Calculated properties

Cu3Au-type Pt3Cd(111), film thickness 6.9 Å | DFT-PBEsol | workfunction: 5.18 eV
GeSi3O8 (C2/m) | DFT-HSE06 | computed energy band gap: 5.81 eV
InHg, thin film exposing the (11-20) face, approximately 7 Å thick, with Tl on the outermost Hg sites | DFT-PBE | mean NN distance: 3.061 Å | vertical distance between the top and bottom atoms: 5.636 Å | distance from a substituted site to the nearest host atom in the film: 3.124 Å
ordered Sn0.5Si0.5O2 (No. 31) | PBEsol+D3(BJ) | volume per atom: 10.0 Å³/atom